Simulation summary

Within DFT-LDA, two parallel MoGe2N4 layers sliding from AbBcBbA BcCaCcB to AbBcBbA CaAbAaC registry (stacking order: bottom → top, anions: uppercase) (remark: not checked against measurements) is found to have a lattice parameter fixed to that of the isolated monolayer of 2.979 Å, a change in electrostatic potential difference across the slab (vacuum above minus vacuum below) of -239.3 mV, a switchable 2D polarisation (half the magnitude of the change in vertical dipole per unit area) of 1.059 pC/m, a potential energy barrier for sliding one layer over the other of 14.04 meV per unit cell, an area-normalised energy barrier to interlayer sliding of 1.828 meV/Å² and a max. interlayer shear stress of 536 MPa. a CuInP2S6-type monolayer of AgAlP2Se6 (relaxed from a polar start, dipole pointing up) was studied in DFT (PBEsol) (remark: not checked against measurements; it has no polar well), where its lattice constant a equals 6.299 Å, its vertical centre-to-centre distance between the highest and lowest atoms equals 3.40 Å and its electric potential of the vacuum above relative to the vacuum below equals 0.000 V. a bilayer of α-In2Se3-type Ga2Te3 (fourfold side up) on α-In2Se3-type Ga2Te3 (fourfold side down) sliding from AbBcA BcAaB to AbBcA CaBbC stacking (stacking order: bottom → top, anions: uppercase) was studied in optB86b-vdW (remark: not checked against measurements; a layer's own planes slip at some shifts, so it may keep its form only by symmetry), where its lattice parameter fixed to that of the isolated monolayer equals 4.109 Å. a 6-layer stack of BN in Ab Bc Ca Bc Ca Bc stacking (sites lettered from the bottom, anions in capitals) was studied in DFT-LDA (remark: not checked against measurements), where its lattice parameter fixed to that of the isolated monolayer equals 2.489 Å, its potential step ΔV (upper minus lower vacuum) equals 147.6 mV and its out-of-plane 2D polarization (positive upward) equals 1.307 pC/m. WSSe (Se-W-S upward) sliding atop WSSe (S-W-Se upward) from AbA BcB to AbA CaC stacking (strain: -2% biaxial, stacking order: bottom → top, anions: uppercase) was studied in DFT-LDA (remark: not checked against measurements), where its a (fixed at the monolayer value for the given strain) equals 3.127 Å, its change in electrostatic potential difference across the slab (vacuum above minus vacuum below) equals 76.8 mV, its switchable 2D polarisation (half the magnitude of the change in vertical dipole per unit area) equals 0.340 pC/m, its potential energy barrier for sliding one layer over the other equals 14.42 meV per unit cell, its area-normalised energy barrier to interlayer sliding equals 1.703 meV/Å² and its max. interlayer shear stress equals 483 MPa. Within rev-vdW-DF2, a parallel bilayer of H-WTe2 on ZrS2 sliding from AbC AbA to AbC BcB stacking (sites labeled bottom to top, uppercase for anions and lowercase for cations, strained to the same lattice parameter) (remark: not checked against measurements) is found to have a lattice constant a of 3.589 Å. an antiparallel CdI2-type ZnCl2 bilayer sliding from AbC AcB to AbC BaC stacking (stacking order: bottom → top, anions: uppercase) was studied in rev-vdW-DF2 (remark: not checked against measurements), where its lattice parameter fixed to that of the isolated monolayer equals 3.549 Å, its change in electrostatic potential difference across the slab (vacuum above minus vacuum below) equals -3.9 mV, its switchable 2D polarisation (half the magnitude of the change in vertical dipole per unit area) equals 0.017 pC/m, its max. interlayer shear stress equals 213 MPa, its 2D stiffness coefficient C11 of a single layer equals 43.3 N/m and its 2D stiffness coefficient C12 of a single layer equals 16.5 N/m. Within rev-vdW-DF2, a parallel bilayer of CdI2-type ZnBr2 sliding from AbC AbC to AbC BcA stacking (sites lettered from the bottom, anions in capitals) (remark: not checked against measurements) is found to have a lattice parameter fixed to that of the isolated monolayer of 3.744 Å. Within DFT-LDA, a bilayer of H-WSeTe (Se-W-Te from the bottom) sliding from AbA BcB to AbA CaC stacking (sites lettered from the bottom, anions in capitals) (remark: not checked against measurements) is found to have a lattice parameter fixed to that of the isolated monolayer of 3.363 Å, a change in electrostatic potential difference across the slab (vacuum above minus vacuum below) of 133.2 mV, a switchable 2D polarisation (half the magnitude of the change in vertical dipole per unit area) of 0.590 pC/m, a sliding barrier out of AbA BcB stacking of 26.59 meV per unit cell, a sliding barrier per area (out of AbA BcB stacking) of 2.715 meV/Å² and a barrier to interlayer sliding (initial stacking AbA CaC) of 15.95 meV per unit cell. MoS2, 6 layers, stacked AbA BcB CaC BcB CaC AbA (stacking order: bottom → top, anions: uppercase) was studied in rev-vdW-DF2 (remark: not checked against measurements), where its lattice parameter fixed to that of the isolated monolayer equals 3.163 Å, its potential step ΔV (upper minus lower vacuum) equals -189.9 mV and its out-of-plane 2D polarization (positive upward) equals -1.681 pC/m. an antiparallel bilayer of CdI2-type ZnBr2 on HfSe2 sliding from AbC AcB to AbC BaC stacking (sites labeled bottom to top, uppercase for anions and lowercase for cations, strained to the same lattice parameter) was studied in rev-vdW-DF2 (remark: not checked against measurements), where its lattice constant a equals 3.738 Å, its change in electrostatic potential difference across the slab (vacuum above minus vacuum below) equals -70.8 mV and its switchable 2D polarisation (half the magnitude of the change in vertical dipole per unit area) equals 0.313 pC/m. parallel-stacked bilayer MgCl2 sliding from AbC AbC to AbC BcA (stacking order: bottom → top, anions: uppercase) was studied in rev-vdW-DF2 (remark: not checked against measurements), where its lattice parameter fixed to that of the isolated monolayer equals 3.633 Å and its peak interlayer shear stress out of AbC AbC stacking equals 204 MPa.